Calculated properties

Pd3Pt3AlIn [#12] was studied in LDA (remark: doubtful: it includes the strain energy of another functional's geometry), where its excess enthalpy over a mechanical mixture of Fm-3m Pd6AlIn and Fm-3m Pt6AlIn equals -6.015 meV/atom.
Within r²SCAN, Hg substituting for Cd in a sheet of CdI2 (1 in 12) is found to have an ionisation energy of 6.65 eV.
Mn at the Co position (Mn_Co) in Mo2Rh3Co3 [#187] (substituted fraction x = 1/9) was studied in SevenNet-l3i5 (machine-learned potential), where its substitution energy E_sub equals -0.15 eV.
Within vdW-DF-cx, a film, in (110) orientation, of RuPtP (approximately 8 Å thick, with Au on the outermost Pt sites) is found to have a WF of 4.88 eV.
The (100) surface of TiBi4 [P4/mcc] (13.9 Å film) was studied in HSE06, where its WF equals 4.40 eV.
Ga at the Sn position (Ga_Sn) in Cu2HgSnSSe3 [#8] (substituted fraction x = 1/4) was studied in BEEF-vdW (remark: doubtful: it includes the strain energy of another functional's geometry), where its substitution energy E_sub equals -0.45 eV.
Within HSE06, the (010) surface of Ag2Nb3Se6Te [Amm2] (15.2 Å film) is found to have a WF of 4.23 eV.
Within WC, the (110) face of RuPt [#129] (7.6 Å thick layer) (remark: doubtful: it includes the strain energy of another functional's geometry) is found to have an E_surf of 3.02 J/m².
Within r²SCAN+SOC, the (100) face of YIr2GaSi [#129] (8.1 Å thick layer) is found to have a WF of 4.21 eV.
The (100) face of FeCo2Pt [#119] (5.4 Å thick layer) was studied in BEEF-vdW (remark: doubtful: it includes the strain energy of another functional's geometry), where its E_surf equals 2.28 J/m².
The (010) face of Pb4SnSe2Te3 [#44] (9.5 Å thick layer) was studied in LDA, where its CBM depth below vacuum equals 4.19 eV.
Within LDA, Cu substituting for V in scheelite-type ScVO4 [I41/a] (1 in 10) is found to have a total spin moment per cell of 2.003 μ_B and a highest spin magnetic moment among all atomic sites of 0.385 μ_B.
W4Co8Ni3Pt [#139] was studied in PBEsol, where its calculated band gap Eg equals 0.00 eV.
The (11-20) face of Ta4CN3 [#187] (7.4 Å thick layer) was studied in HSE06 (remark: doubtful: it includes the strain energy of another functional's geometry), where its E_surf equals 3.29 J/m².
Within r²SCAN+SOC, La substituting for Ba in BaAg2Sn2 [I4/mmm] (1 in 5) (remark: doubtful: it includes the strain energy of another functional's geometry) is found to have a substitution energy E_sub of -0.06 eV.
Within LDA, the (100) face of Mg2Rh2Al [#127] (12.6 Å thick layer) is found to have a WF of 3.95 eV.